{"formula": "tetragonal lead titanate", "case": "Cd replacing Ti (Cd_Ti)", "xc": "r2SCAN", "Bader charge of the Cd atom in charge state 0 [e]": 1.31, "Bader charge of the Cd atom in charge state -2 [e]": 1.29}